First-principles data

We ran RPBE//rev-vdW-DF2 on CCHCHC adsorbed on the Ru(10-15) surface (remark: the same calculation in rev-vdW-DF2 missed its lab check) and found that its formation energy (against CH4(g) and H2(g)) is 4.66 eV.
We ran r2SCAN+rVV10//rev-vdW-DF2 on CCCCC adsorbed on the Ir(111) surface (remark: the same calculation in rev-vdW-DF2 missed its lab check) and found that its formation energy (against CH4(g) and H2(g)) is 9.63 eV.
When interstitial F in amorphous In-Ga-Zn-O with an In:Ga:Zn atomic ratio of 1:1:4 (at a site where it rests at charge -1 as a fluoride ion, with F bonded to Zn at 2.24 Å, In at 2.28 Å, In at 2.32 Å, In at 2.59 Å, Fermi level at the conduction band minimum, against ½F2) is calculated with HISS (remark: a learned potential made the glass; not checked against measurements; one site in one model), the formation energy (charge -1) is -3.81 eV.
When Al(N(CH3)2)(acac) adsorbed on Al-terminated RuAl(100) (acac: acetylacetonate) is calculated with rev-vdW-DF2 (remark: this method missed its lab check), the formation energy (against Al(s), CH4(g), H2O(g), NH3(g) and H2(g)) is 2.52 eV.
We ran HSE06 (relaxed in HSE06) on the O2 interstitial in amorphous In-Zn oxide with a cation ratio of In:Zn = 1:5 (at a site beside a void where it rests at charge 0 as a triplet O2 molecule, with O bonded to Zn at 2.27 Å, and O bonded to Zn at 2.34 Å, Zn at 2.50 Å, Fermi level at the conduction band minimum, against O2 gas) (remark: a learned potential made the glass; not checked against measurements, and a related check on crystals missed; without dispersion; one site in one model) and found that its formation energy (charge -1) is 0.33 eV and its formation energy (charge -2) is 0.06 eV.
When AlH(N(CH3)3) adsorbed on Al-terminated θ-CuAl2(001) is calculated with rev-vdW-DF2 (remark: this method missed its lab check), the formation energy (against Al(s), CH4(g), NH3(g) and H2(g)) is 1.64 eV.
When H_i close to the Si(110)–SiO2 boundary (7.5 Å into the Si from interface 2, bonded to 2 Si at charge +1, bonded to 1 Si at charge -1, Fermi level at the VBM of Si, against H2 molecules) is calculated with HSE06 hybrid DFT (remark: one site in one model; not checked against measurements), the formation energy (charge +1) is 0.87 eV, the formation energy (charge 0) is 1.84 eV and the formation energy (charge -1) is 2.44 eV.
When a neutral Ti monovacancy in TiSi2 (Fddd) is calculated with PBEsol on r2SCAN geometries (remark: not checked against measurements), the formation energy (against bulk Ti) is 4.15 eV.
We ran r2SCAN meta-GGA on a-InGaZnO (In:Ga:Zn = 1:2:1) with one O atom replaced by N (EF = E_CBM, chemical potentials from ½N2 and ½O2, O site with bonds of 1.99 Å to Zn, 2.16 and 2.23 Å to In and 2.18 Å to Ga before substitution) (remark: a learned potential made the glass; not checked against measurements, and a related check on crystals missed; one site in one model) and found that its formation energy (charge -1) is 4.19 eV.
When Al(acac)Cl adsorbed on Al/Ir-terminated IrAl(110) (acac: acetylacetonate) is calculated with RPBE//rev-vdW-DF2 (remark: the same calculation in rev-vdW-DF2 missed its lab check), the formation energy (against Al(s), CH4(g), H2O(g), HCl(g) and H2(g)) is 3.02 eV.
We ran HSE06 hybrid DFT on interstitial F in amorphous In-Ga-Zn-O with an In:Ga:Zn atomic ratio of 10:1:1 (at a site where it rests at charge -1 as a fluoride ion, with F bonded to In at 2.24 Å, Zn at 2.42 Å, In at 2.50 Å, In at 2.64 Å, Fermi level at the conduction band minimum, against ½F2) (remark: a learned potential made the glass; not checked against measurements; one site in one model) and found that its formation energy (charge -1) is -3.12 eV.
When incoming H atom adsorbed on Mo(110) with 5.3 H per nm² already on the surface (cell cross-section 1.12 nm^2) is calculated with rev-vdW-DF2 (remark: this method missed its lab check on clean surfaces), the formation energy (against H2(g)) is -0.87 eV and the change in adsorption energy from the clean surface (positive if weaker) is -0.17 eV.
When CH3NC(CH3)O adsorbed on the Rh(111) surface is calculated with optB88-vdW//rev-vdW-DF2 (remark: the same calculation in rev-vdW-DF2 missed its lab check), the formation energy (against CH4(g), NH3(g), H2O(g) and H2(g)) is 2.00 eV.
We ran DD-PBE0 on a hole-induced peroxide defect (self-trapped holes, net charge +2) in underdense amorphous InGaZnO4 (5.24 g/cm³) (on atoms within a few Å of an O site at the top of the valence band, originally bonded to Ga at 1.88 Å, Zn at 1.90 Å, In at 2.06 Å, Fermi level at the conduction band minimum, against the perfect film) (remark: a learned potential made the glass; not checked against measurements, and a related check on crystals missed; one site in one model) and found that its formation energy (charge +2) is 4.23 eV.
We ran r2SCAN meta-GGA on substitutional Cl on the O site in amorphous In-Zn-O (In:Zn = 1:1) (at an O site originally bonded to Zn at 1.96 Å, In at 2.09 Å, In at 2.14 Å, Zn at 2.22 Å, Fermi level at the conduction band minimum, against ½Cl2 and ½O2) (remark: a learned potential made the glass; not checked against measurements; one site in one model; in a larger cell the conduction band may take its electrons; includes a lasting rearrangement of the glass) and found that its formation energy (charge -1) is 3.24 eV.
When CH3CCH2(ads) on the mixed Mo–Si termination of tetragonal MoSi2(110) is calculated with r2SCAN+rVV10//rev-vdW-DF2 (remark: the same calculation in rev-vdW-DF2 missed its lab check), the formation energy (against CH4(g) and H2(g)) is 2.24 eV.
We ran HISS on V_O near the a-Al2O3/a-In3GaZn2O8 interface (layer: amorphous In3GaZn2O8, distance from interface 1: 5.4 Å, bonded atoms: 3 In + 1 Zn, Fermi level: VBM of a-In3GaZn2O8, reference: O2 molecules) (remark: one site in one model; a charge may be bound only by the small cell; not checked against measurements) and found that its formation energy (charge +1) is 1.11 eV.
When cyclic CH(SiCl2)CHCHCHCH adsorbed on the Si-terminated HfSi(210) surface (lattice parameters b < c < a) is calculated with r2SCAN+rVV10//rev-vdW-DF2 (remark: the same calculation in rev-vdW-DF2 missed its lab check), the formation energy (against HCl(g), SiH4(g), CH4(g) and H2(g)) is 2.71 eV.
When substitutional N on the O site in amorphous In-Zn-O (In:Zn = 5:1) (site: O, original coordination: 2 Zn (1.87, 1.91 Å) + 1 In (2.03 Å), Fermi level: CBM, reference states: ½N2 and ½O2) is calculated with r2SCAN meta-GGA (remark: a learned potential made the glass; not checked against measurements, and a related check on crystals missed; one site in one model; in a larger cell the conduction band may take its electrons), the formation energy (charge -1) is 4.75 eV.
When CH2 adsorbed on Si-terminated t-WSi2(112) is calculated with r2SCAN+rVV10//rev-vdW-DF2 (remark: the same calculation in rev-vdW-DF2 missed its lab check; the surface itself rearranges), the formation energy (against CH4(g) and H2(g)) is 0.51 eV.
When AlBrI3 adsorbed on Al/Sc-terminated Al3Sc(111) is calculated with optB88-vdW//rev-vdW-DF2 (remark: the same calculation in rev-vdW-DF2 missed its lab check; some starts fell apart, so it may be short-lived), the formation energy (against Al(s), HBr(g), HI(g) and H2(g)) is -6.62 eV.
When AlH* on Al/Ni-terminated NiAl(110) is calculated with optB88-vdW//rev-vdW-DF2 (remark: the same calculation in rev-vdW-DF2 missed its lab check), the formation energy (against Al(s) and H2(g)) is -0.50 eV.
We ran rev-vdW-DF2 on CH3NCCH* on Al/Co-terminated CoAl(110) (remark: this method missed its lab check) and found that its formation energy (against CH4(g), NH3(g) and H2(g)) is 3.27 eV.
When cyclo[CCHCHCCHCH] adsorbed on W(110) is calculated with r2SCAN+rVV10//rev-vdW-DF2 (remark: the same calculation in rev-vdW-DF2 missed its lab check), the formation energy (against CH4(g) and H2(g)) is 5.74 eV.
When substitutional N on the O site in amorphous In-Ga-O (In:Ga = 2:1) (site: O, original coordination: 2 Ga (1.92, 1.94 Å) + 1 In (2.06 Å), Fermi level: CBM, reference states: ½N2 and ½O2) is calculated with r2SCAN meta-GGA (remark: a learned potential made the glass; not checked against measurements, and a related check on crystals missed; one site in one model), the formation energy (charge +1) is 3.96 eV.
When SiFI2 adsorbed on Si-terminated TaSi2(10-12) is calculated with rev-vdW-DF2 (remark: this method missed its lab check; some starts fell apart, so it may be short-lived), the formation energy (against HF(g), SiH4(g), HI(g) and H2(g)) is -3.84 eV.
When Ir(cod) adsorbed on Si-terminated IrSi(011) (axes b < a < c) (cod: 1,5-cyclooctadiene) is calculated with rev-vdW-DF2 (remark: this method missed its lab check), the formation energy (against Ir(s), CH4(g) and H2(g)) is 6.11 eV.
When interstitial H in amorphous In-Ga-Zn-O with an In:Ga:Zn atomic ratio of 4:1:1 (mean over 9 sites with 3 In around the hydroxyl's O, Fermi level at the conduction band minimum, against ½H2) is calculated with HSE06 hybrid DFT (remark: a learned potential made the glass; not checked against measurements), the formation energy (charge +1) is -0.90 eV.
We ran HSE06 (relaxed in HSE06) on a doubly H-occupied O vacancy in amorphous gallium zinc oxide (Ga/Zn = 1/5) (mean over sites, Fermi level at the conduction band minimum, against ½O2 and ½H2) (remark: a learned potential made the glass; not checked against measurements) and found that its formation energy (charge +2) is 3.31 eV and its formation energy (charge 0) is 3.34 eV.
We ran optB88-vdW//rev-vdW-DF2 on CH2CHCH adsorbed on Pt(111) (remark: the same calculation in rev-vdW-DF2 missed its lab check) and found that its formation energy (against CH4(g) and H2(g)) is 2.30 eV.
When an intact O2 molecule in the interstitial space of amorphous In–Ga–Zn oxide (In/Ga/Zn = 3/1/2) (mean of sites neighboring voids, εF at the CBM, chemical potential set by O2 gas) is calculated with HSE06 (relaxed in HSE06) (remark: a learned potential made the glass; not checked against measurements, and a related check on crystals missed; without dispersion), the formation energy (charge 0) is 1.28 eV, the formation energy (charge -1) is 0.64 eV and the formation energy (charge -2) is 0.29 eV.
We ran DD-PBE0 on a-In-Zn-O (In:Zn = 2:1) containing an F_i defect (fluoride site at q = -1, bond lengths F–Zn 1.99 and 2.17 Å, F–In 2.55 Å, EF at the CBM, relative to ½F2) (remark: a learned potential made the glass; not checked against measurements; one site in one model) and found that its formation energy (charge -1) is -3.14 eV.